DFT results

Within r²SCAN+rVV10, the reaction N-H* + HfCl4 → N-HfCl3* + HCl at a full inhibitor layer of phenol (bound by phenol → C6H5O* + H*; 1.7 per nm²) on non-crystalline Si3N4 with 4.3 surface NH2 and 4.3 surface NH per square nanometer (simulation cell cross-section 1.16 nm²) (remark: one patch of a glass that a learned potential made; the slab has a lower form) is found to have a length of the reacting Hf–N bond in the transition-state structure of 2.09 Å, a min of the two reacting N-H distances at the TS of 2.46 Å, a TS N···H distance, longer reacting contact of 2.58 Å, a length of the reacting Hf–Cl bond in the transition-state structure of 4.42 Å and a length of the reacting H–Cl bond in the transition-state structure of 1.30 Å.